Within PBEsol, Ni diffusion along the (10-12)[1-210] symmetric tilt grain boundary in hcp Ru (remark: the same calculation in r2SCAN missed its lab check; may depend on the cell's width) is found to have a migration energy of the Ni interstitial or interstitialcy along [10-1-1] of 2.62 eV.
BaZrO3 perovskite with 1 W on Zr sites and 1 barium vacancy per 8 f.u. (lowest-energy config. found, stress = 0, SG R3m, pseudocubic a ≤ b ≤ c) was studied in PBEsol (remark: not checked against measurements; includes local shifts around the defects), where its average a-axis polar displacement of zirconium atoms equals 0.039 Å, its average b-axis polar displacement of zirconium atoms equals 0.039 Å, its avg. Zr polar shift ∥ c equals 0.039 Å and its ionic polarization calculated from formal charges equals 9.9 μC/cm².
the vapour-phase abstraction Al(CH3CH(CH3)O)(CH3)2 + O → Al(CH3CH(CH2)O)(CH3)2 + OH was studied in transition-state theory with Eckart tunneling on r2SCAN-D4//ωB97X-D3(BJ) (remark: in ωB97M-V at 300 °C it's limited by collisions, so only an upper bound; overstated, as the saddle lies below the reactants; the pair may be trapped as a complex), where its log10 k at 100 °C (high-pressure limit, k in cm³ molecule⁻¹ s⁻¹) equals -9.2, its log10 k at 200 °C (high-pressure limit, k in cm³ molecule⁻¹ s⁻¹) equals -9.2, its log10 k at 300 °C (high-pressure limit, k in cm³ molecule⁻¹ s⁻¹) equals -9.1 and its log10 k at 400 °C (high-pressure limit, k in cm³ molecule⁻¹ s⁻¹) equals -9.1.
Cu at the B position in cubic BN (total spin moment of 3 μB in the +1 charge state and 2 μB in the 0 charge state) was studied in DD-r2SCAN (remark: such values missed their lab check), where its reorganization energy in charge state +1, from the optimized geometry of charge state 0 equals 0.39 eV, its electron–phonon coupling strength (Huang–Rhys factor) in charge state +1, from the geometry of charge state 0 equals 4.5, its effective phonon energy ħΩ in charge state +1, along the +1/0 configuration coordinate equals 65 meV, its reorganization energy in charge state 0, from the optimized geometry of charge state +1 equals 0.40 eV, its electron–phonon coupling strength (Huang–Rhys factor) in charge state 0, from the geometry of charge state +1 equals 4.6 and its effective phonon energy ħΩ in charge state 0, along the +1/0 configuration coordinate equals 69 meV.